Calculated properties

Compound; Space group; Case; Method; Remark; Result
clean (-111)-oriented monoclinic ZrO2 surface; -; "C atom (in CH3O; bonded to 3 H and O) of reacted SiMe3(OMe) (split into C3H9Si (on O) and CH3O (on Zr)), adsorbate coverage of 0.75 per nm²"; r²SCAN ΔSCF on r²SCAN+rVV10 geometries; "not checked against measurements; other products may be lower"; "core-level C 1s binding-energy shift (relative to C bonded to 3 H and O in gaseous SiMe3(OMe)) -1.05 eV; initial-state part of the C 1s shift (relative to C bonded to 3 H and O in gaseous SiMe3(OMe)) 0.39 eV; final-state (screening) part of the C 1s shift (relative to C bonded to 3 H and O in gaseous SiMe3(OMe)) -1.44 eV"
hydroxylated monoclinic HfO2(-111), with 2.3 terminal OH and 2.3 bridging OH per nm²; -; "C atom (in C6H14O2Ti; bonded to 3 H and C; 3.6 Å above the adsorbate-free surface's top heavy atom; one of 2 alike) of the adsorbed product of the step O-H* + O-Ti(OiPr)3* → (O)2Ti(OiPr)2* + iPrOH (earlier: Ti(OiPr)4 binds at O-H and loses OiPr as iPrOH), coverage 0.76 per nm²"; PBEsol ΔSCF on r²SCAN+rVV10 geometries; "not checked against measurements; the product may have lower forms"; core-level C 1s binding-energy shift (relative to C bonded to 3 H and C in gaseous Ti(OiPr)4) -0.18 eV
Si(100)-(2×1) with every dimer capped by one NH2 and one H, the NH2 groups aligned on one side of the row; -; "C atom (in C5H2F6O2; bonded to H and 2 C) of reacted hexafluoroacetylacetone (enol) (inserted into a surface Si-Si bond), adsorbate coverage of 0.85 per nm²"; r²SCAN ΔSCF on r²SCAN+rVV10 geometries; "not checked against measurements; other products may be lower"; "core-level C 1s binding-energy shift (relative to C bonded to H and 2 C in gaseous Hhfac) -2.68 eV; initial-state part of the C 1s shift (relative to C bonded to H and 2 C in gaseous Hhfac) -0.94 eV; final-state (screening) part of the C 1s shift (relative to C bonded to H and 2 C in gaseous Hhfac) -1.74 eV"
a-SiO2 (4.1 F/nm²); -; "C atom (in CF2; bonded to 2 F, and to O and Si of the surface) of reacted CF2 (inserted into a surface Si-O bond), adsorbate coverage of 0.69 per nm²"; HSE06 ΔSCF on r²SCAN+rVV10 geometries; "not checked against measurements; one small patch, and a learned potential made the glass; the surface is metastable, as it has a lower form; other products may be lower"; core-level C 1s binding-energy shift (relative to C bonded to 2 F in gaseous CF2) -1.66 eV
bare TiN (100) substrate; -; C atom (bonded to 3 H and C) of intact adsorbed HNEtMe, adsorbate coverage of 0.86 per nm²; PBEsol ΔSCF on r²SCAN+rVV10 geometries; "not checked against measurements; the hole is probably overscreened in this small cell"; core-level C 1s binding-energy shift (relative to C bonded to 3 H and C in gaseous HNEtMe, after adding the adsorbate-free surface's work function) -1.48 eV
bare GaN (10-10) substrate; -; "C atom (bonded to 3 H and Pt; C-Pt 2.04 Å; one of 2 alike) of intact adsorbed Pt(MeCp)Me3, adsorbate coverage of 1.01 per nm²"; HSE06 ΔSCF on r²SCAN+rVV10 geometries; "not checked against measurements; partly dissociated, with a bond stretched by over 18%; at best metastable, as a reacted form is lower"; core-level C 1s binding-energy shift (relative to C bonded to 3 H and Pt in gaseous Pt(MeCp)Me3) -0.34 eV
O(2×2)/Ru(0001) surface with hcp-site O at 1/4 ML coverage; -; "C atom (bonded to 3 H and C; 2.6 Å above the adsorbate-free surface's top heavy atom; one of 2 alike) of intact adsorbed SiH2(NEt2)2, adsorbate coverage of 0.57 per nm²"; r²SCAN ΔSCF on r²SCAN+rVV10 geometries; "not checked against measurements; partly dissociated, with a bond stretched by over 18%; at best metastable, as a reacted form is lower; a bond of the surface opens"; "core-level C 1s binding-energy shift (relative to C bonded to 3 H and C in gaseous SiH2(NEt2)2, after adding the adsorbate-free surface's work function) -0.54 eV; initial-state part of the C 1s shift (relative to C bonded to 3 H and C in gaseous SiH2(NEt2)2, after adding the adsorbate-free surface's work function) 1.12 eV; final-state (screening) part of the C 1s shift (relative to C bonded to 3 H and C in gaseous SiH2(NEt2)2, after adding the adsorbate-free surface's work function) -1.66 eV"
4H-carborundum; -; Si-site Au, 4H polytype, charge -3, on the Si site with 4 C at 1.89 to 1.90 Å, atom: C with 3 Si at 1.80 Å and 1 Au at 2.18 Å, 2.2 Å from the defect; PBEsol ΔSCF on r²SCAN geometries; such values missed their lab check; "core-level C 1s binding-energy shift (relative to the same site in the perfect crystal) -2.06 eV; core-level C 1s binding-energy shift (relative to the mean over C's sites in the perfect crystal) -2.08 eV"
SiO2 on the {0001} faces of 4H-SiC (structural model 3); -; "C atom (bonded to 3 Si at 1.87 to 2.00 Å and 1 P at 1.90 Å; bonded to the added P; 1.3 Å into the 4H-SiC from the interface at the Si face (0001) of 4H-SiC) at a Si dangling bond (backed by three C) with P in place of the Si (charge 0; 0.5 Å into the 4H-SiC from the interface at the Si face (0001) of 4H-SiC) in a stack"; r²SCAN ΔSCF on HSE06 geometries; "atoms' shifts narrowly missed their lab check; one small model of the interface"; core-level C 1s binding-energy shift (relative to the mean line inside the 4H-SiC without the defect) 0.49 eV
hydroxylated (001) surface of anatase TiO2 with 4.7 terminal OH groups per nm²; -; "C atom (in C10H31N5Ta; bonded to 3 H and N; one of 10 alike) of reacted Ta(NMe2)5 (turned into C10H31N5Ta (with H from the slab, on O)), adsorbate coverage of 0.78 per nm²"; PBEsol ΔSCF on r²SCAN+rVV10 geometries; "not checked against measurements; the real surface's full reconstruction is left out; other products may be lower"; core-level C 1s binding-energy shift (relative to C bonded to 3 H and N in gaseous Ta(NMe2)5) -0.04 eV
amorphous Al2O3 with 7.2 OH per nm²; -; "C atom (in a molecule with no bond to the surface; bonded to 3 H and Si; one of 3 alike) of intact adsorbed SiMe3(NEt2), coverage 0.90 per nm²"; r²SCAN ΔSCF on r²SCAN+rVV10 geometries; "not checked against measurements; one small patch, and a learned potential made the glass; the surface is metastable, as it has a lower form"; "core-level C 1s binding-energy shift (relative to C bonded to 3 H and Si in gaseous SiMe3(NEt2)) -0.36 eV; initial-state part of the C 1s shift (relative to C bonded to 3 H and Si in gaseous SiMe3(NEt2)) 0.49 eV; final-state (screening) part of the C 1s shift (relative to C bonded to 3 H and Si in gaseous SiMe3(NEt2)) -0.85 eV"
bare AlN (10-10) substrate; -; "C atom (in C4F3; bonded to F and 2 C) of reacted hexafluorobutadiene (split into 3 × F (on Al) and C4F3 (on Al and N)), adsorbate coverage of 1.08 per nm²"; r²SCAN ΔSCF on r²SCAN+rVV10 geometries; "not checked against measurements; other products may be lower"; "core-level C 1s binding-energy shift (relative to C bonded to 2 C and F in gaseous C4F6) -2.95 eV; initial-state part of the C 1s shift (relative to C bonded to 2 C and F in gaseous C4F6) -1.08 eV; final-state (screening) part of the C 1s shift (relative to C bonded to 2 C and F in gaseous C4F6) -1.87 eV"
bare (110)-oriented molybdenum surface; -; C atom (bonded to N and 3 C) of intact adsorbed Ta(NtBu)(NEt2)3, adsorbate coverage of 0.65 per nm²; RPBE ΔSCF on r²SCAN+rVV10 geometries; not checked against measurements; core-level C 1s binding-energy shift (relative to C bonded to N and 3 C in gaseous Ta(NtBu)(NEt2)3, after adding the adsorbate-free surface's work function) -0.06 eV
hydroxylated wurtzite ZnO(0001), with 5.6 bridging OH per nm²; -; "C atom (in C4H10Al; bonded to 2 H, C and Al; C-C 1.54 Å, C-Al 2.07 Å) of reacted AlEt3 (split into C4H10Al (on O) and C2H5 (on Zn)), coverage 0.92 per nm²"; r²SCAN ΔSCF on r²SCAN+rVV10 geometries; "not checked against measurements; the slab has an unscreened polarization field; other products may be lower"; "core-level C 1s binding-energy shift (relative to C bonded to 2 H, C and Al in gaseous AlEt3) -2.22 eV; initial-state part of the C 1s shift (relative to C bonded to 2 H, C and Al in gaseous AlEt3) -0.68 eV; final-state (screening) part of the C 1s shift (relative to C bonded to 2 H, C and Al in gaseous AlEt3) -1.54 eV"
bare β-Si3N4 (10-10) surface; -; "C atom (in C3H9Si; bonded to 3 H and Si; C-Si 1.88 Å) of reacted SiMe3Cl (split into C3H9Si (on N) and Cl (on Si)), adsorbate coverage of 0.76 per nm²"; HSE06 ΔSCF on r²SCAN+rVV10 geometries; "not checked against measurements; other products may be lower"; core-level C 1s binding-energy shift (relative to C bonded to 3 H and Si in gaseous SiMe3Cl) -0.59 eV
(2×2) phase of fcc-site O on Pt(111) at 1/4 ML coverage; -; "C atom (in C9H15Pt; bonded to 3 H and Pt; 4.4 Å above the adsorbate-free surface's top heavy atom; one of 2 alike) of the adsorbed product of the step Pt(MeCp)Me3 → C9H15Pt* + H* (Pt(MeCp)Me3 dissociates at a C-H bond of the ring's methyl), adsorbate coverage of 0.94 per nm²"; PBEsol ΔSCF on r²SCAN+rVV10 geometries; "not checked against measurements; the program warned about the relaxation's electronic state; the product may have lower forms; a charge-transfer final state, so the main line may lie higher"; core-level C 1s binding-energy shift (relative to C bonded to 3 H and Pt in gaseous Pt(MeCp)Me3, after adding the adsorbate-free surface's work function) 0.19 eV
bare (111)-oriented copper surface; -; "C atom (in a molecule with no bond to the surface; bonded to 2 H and 2 C) of intact adsorbed Si(nPr)Cl3, adsorbate coverage of 1.14 per nm²"; r²SCAN ΔSCF on r²SCAN+rVV10 geometries; "not checked against measurements; at best metastable, as a reacted form is lower"; "core-level C 1s binding-energy shift (relative to C bonded to 2 H and 2 C in gaseous Si(nPr)Cl3, after adding the adsorbate-free surface's work function) -1.13 eV; initial-state part of the C 1s shift (relative to C bonded to 2 H and 2 C in gaseous Si(nPr)Cl3, after adding the adsorbate-free surface's work function) 0.51 eV; final-state (screening) part of the C 1s shift (relative to C bonded to 2 H and 2 C in gaseous Si(nPr)Cl3, after adding the adsorbate-free surface's work function) -1.64 eV"
amorphous InGaZnO4 with 6.9 OH groups/nm²; -; "C atom (in C6H17N2OZr; bonded to 3 H and N; one of 2 alike) of the adsorbed product of the step O-Zr(NEtMe)3* + H2O → O-Zr(NEtMe)2(OH)* + HNEtMe (earlier: Zr(NEtMe)4 binds at O-H and loses NEtMe as HNEtMe), adsorbate coverage of 0.86 per nm²"; PBEsol ΔSCF on r²SCAN+rVV10 geometries; "not checked against measurements; one small patch, and a learned potential made the glass; the surface is metastable, as it has a lower form; the product may have lower forms"; core-level C 1s binding-energy shift (relative to C bonded to 3 H and N in gaseous Zr(NEtMe)4, a mean over 4 such atoms) -0.38 eV
(2×2) phase of fcc-site O on Ir(111) at 1/4 ML coverage; -; "C atom (bonded to H, 2 C and Ir; C-C 1.45 to 1.53 Å, C-Ir 2.17 Å) of intact adsorbed (1,3-cyclohexadiene)(methylcyclopentadienyl)iridium, adsorbate coverage of 0.98 per nm²"; RPBE ΔSCF on r²SCAN+rVV10 geometries; "not checked against measurements; partly dissociated, with a bond stretched by over 18%; a bond of the surface opens"; core-level C 1s binding-energy shift (relative to C bonded to H, 2 C and Ir in gaseous Ir(MeCp)(chd), 1.44, 1.44 and 2.18 Å from its heavy neighbours, after adding the adsorbate-free surface's work function) -0.89 eV
bare Pnma-NiSi(010) (shortest cell edge along b); -; "C atom (bonded to 2 H, N and C; C-N 1.49 Å, C-C 1.52 Å; one of 2 alike) of intact adsorbed SiH2(NEt2)2, adsorbate coverage of 0.44 per nm²"; r²SCAN ΔSCF on r²SCAN+rVV10 geometries; "not checked against measurements; the thin slab distorts; the surface is metastable, as it has a lower form"; "core-level C 1s binding-energy shift (relative to C bonded to 2 H, N and C in gaseous SiH2(NEt2)2, after adding the adsorbate-free surface's work function) -0.59 eV; initial-state part of the C 1s shift (relative to C bonded to 2 H, N and C in gaseous SiH2(NEt2)2, after adding the adsorbate-free surface's work function) 1.62 eV; final-state (screening) part of the C 1s shift (relative to C bonded to 2 H, N and C in gaseous SiH2(NEt2)2, after adding the adsorbate-free surface's work function) -2.21 eV"
bare hexagonal La2O3(0001) surface; -; C atom (bonded to 3 H and C) of intact adsorbed acetic acid, adsorbate coverage of 0.83 per nm²; PBEsol ΔSCF on r²SCAN+rVV10 geometries; "not checked against measurements; at best metastable, as a reacted form is lower; a little less sure, as it converged slowly"; core-level C 1s binding-energy shift (relative to C bonded to 3 H and C in gaseous AcOH) -2.25 eV
bare (111)-oriented aluminum surface; -; "C atom (in CH3; bonded to 3 H, and to Al of the surface) of the adsorbed product of the step Pt(MeCp)Me3 → Pt(MeCp)Me2* + Me*, adsorbate coverage of 0.91 per nm²"; r²SCAN ΔSCF on r²SCAN+rVV10 geometries; "not checked against measurements; the product may have lower forms"; "core-level C 1s binding-energy shift (relative to C bonded to 3 H and C in gaseous Pt(MeCp)Me3, after adding the adsorbate-free surface's work function) -3.67 eV; initial-state part of the C 1s shift (relative to C bonded to 3 H and C in gaseous Pt(MeCp)Me3, after adding the adsorbate-free surface's work function) -0.95 eV; final-state (screening) part of the C 1s shift (relative to C bonded to 3 H and C in gaseous Pt(MeCp)Me3, after adding the adsorbate-free surface's work function) -2.72 eV"
alpha-germanium; -; Bi–C defect pair (Bi_Ge–C_Ge), at the measured lattice, charge -1, atom: C with 3 Ge at 1.98 to 2.00 Å, part of the defect; r²SCAN ΔSCF; "such values missed their lab check; one k-point can split like atoms by about 0.3 eV; less sure, as charge may have moved towards the hole"; "core-level C 1s binding-energy shift (relative to C on Ge's site at charge 0) -1.61 eV; final-state (screening) part of the C 1s shift (relative to C on Ge's site at charge 0) -0.25 eV"
C; Fd-3m; Mg on C's site next to Sn on C's site, charge -2, atom: C with 2 C at 1.42 Å, 1 Mg at 1.81 Å and 1 Sn at 2.04 Å, 1.7 Å from the defect; r²SCAN ΔSCF; "such values missed their lab check; one k-point can split like atoms by about 0.3 eV"; "core-level C 1s binding-energy shift (relative to the perfect crystal) -6.86 eV; initial-state part of the C 1s shift (relative to the perfect crystal) -6.38 eV; final-state (screening) part of the C 1s shift (relative to the perfect crystal) -0.48 eV"